{"formula": "LaRhSi3", "sg": "I4mm", "xc": "PBEsol", "superconducting coherence length in the clean limit [nm]": 595, "product λ⟨ω²⟩ of EPC constant and mean square phonon frequency [meV²]": 332, "superconducting gap anisotropy on the Fermi surface [%]": 56, "intrinsic London penetration depth [nm]": 57, "logarithmic average phonon frequency ω_log [meV]": 22.0}
{"formula": "ZrBeSi", "sg": "P-6m2", "xc": "r2SCAN", "line resistivity at 8 nm linewidth and 300 K (square cross-section, r2SCAN) [μΩ cm]": 60.7}
{"formula": "Na2SnBi", "sg": "P4/mmm", "xc": "r2SCAN+rVV10", "density [g/cc]": 5.84, "decomposition energy (negative if stable) [meV per atom]": 45, "cohesion energy [eV atom⁻¹]": 2.37, "DOS at EF [per eV per atom]": 0.41}
{"formula": "ScZr", "sg": "C2/m", "xc": "r2SCAN", "density [g/cc]": 4.74, "decomposition energy (negative if stable) [meV per atom]": 9, "cohesion energy [eV atom⁻¹]": 4.86, "DOS at EF [per eV per atom]": 1.20}
{"formula": "K2MgF4", "sg": "I4/mmm", "xc": "r2SCAN+rVV10", "lowest optical phonon frequency [cm^-1]": 120, "top of the phonon spectrum at Γ with the LO–TO correction applied [cm^-1]": 569, "total hyperbolic bandwidth [cm^-1]": 272, "lowest polar transverse optical phonon frequency ωTO [cm^-1]": 155}
{"formula": "Rb2K5BH4", "sg": "I-4m2", "xc": "PBEsol", "density [g/cc]": 1.21, "DOS at EF [per eV per atom]": 0.43}
{"formula": "sodium carbide", "sg": "I4_1/acd", "xc": "r2SCAN", "density [g/cc]": 1.64, "cohesion energy [eV atom⁻¹]": 4.23, "measured": "density 1.575 g/cm³ (288 K)"}
{"formula": "Tl8B2Se6BrCl", "sg": "R3m", "xc": "r2SCAN", "computed energy band gap [eV]": 1.4}
{"formula": "MgBe2Cl6", "sg": "C2/c", "xc": "r2SCAN+rVV10", "atomic volume [Å3/atom]": 20}
{"formula": "RbAgBi2O4", "sg": "P-3m1", "xc": "r2SCAN", "remark": "without LO-TO splitting", "highest Γ-point phonon frequency [cm^-1]": 564}
{"formula": "CuTh2AsN2", "sg": "P6_3/mmc", "case": "temperature: 300", "xc": "Boltzmann equation in PET-MAD, on a structure that the potential relaxed and DFT didn't", "ratio of coherences' conductivity κC to total lattice thermal conductivity at 300 K (Boltzmann equation, machine-learned force field) [%]": 2, "τ_4ph⁻¹/τ_tot⁻¹ for heat-carrying phonons at T = 300 K (machine-learned potential, Boltzmann equation) [%]": 12, "MFP below which phonons contribute 50% of κ_lat at 300 K (ML potential, BTE) [nm]": 19.9}
{"formula": "K2GeCl4F2", "sg": "C2/m", "xc": "r2SCAN, at 0 K, by one route", "spontaneous polarisation [μC/cm2]": 0.0}
{"formula": "Li2ZnF4", "sg": "C2/m", "xc": "r2SCAN", "εs": 7}
{"formula": "TlCu3Te3", "sg": "Fmmm", "xc": "a learned potential, at 300 K with vibrations, on a structure that the potential relaxed and DFT didn't", "volume at 300 K from a machine-learned potential including vibrational effects [Å3/atom]": 25.14}
{"formula": "Ti2O3F2·4H2O", "sg": "C2/m", "xc": "r2SCAN+rVV10", "atomic volume [Å3/atom]": 9}
{"formula": "KSrHg2", "sg": "Fm-3m", "xc": "r2SCAN", "E_form [eV atom⁻¹]": -0.3}
{"formula": "RbNaBr6", "sg": "P2/m", "xc": "r2SCAN with independent particles and HSE06's gap, at long wavelengths", "Δn(ω→0) in the IPA": 0.638, "zero-frequency IPA refractive index n(0)": 2.01}
{"formula": "SbO2", "sg": "Pnna", "xc": "r2SCAN+rVV10", "computed Kane energy at the minimum direct band gap [eV]": 0.12}
{"formula": "Li2CoRhO4", "sg": "R-3m", "xc": "PBEsol", "computed min. direct gap [eV]": 0.90}
{"formula": "Li4RuGe", "sg": "Immm", "xc": "r2SCAN", "magnetic moment [μB per atom]": 0.0}
{"formula": "BaPt2B2", "sg": "Cmcm", "xc": "r2SCAN", "magnetic moment [μB per atom]": 0.0}
{"formula": "BaUO2F4", "sg": "P-1", "xc": "r2SCAN", "computed Kane energy at the minimum direct band gap [eV]": 0.00}
{"formula": "NbPS", "sg": "Immm", "xc": "r2SCAN", "magnetic moment [μB per atom]": 0.0}
{"formula": "ScNi2Ga", "sg": "Fm-3m", "xc": "r2SCAN", "flat-surface solar absorptance [%]": 42, "plasmonic figure of merit −ε′/ε″ at 800 nm": 0.62, "R(800 nm) [%]": 64, "visible light transmittance of a film 10 nm thick [%]": 30}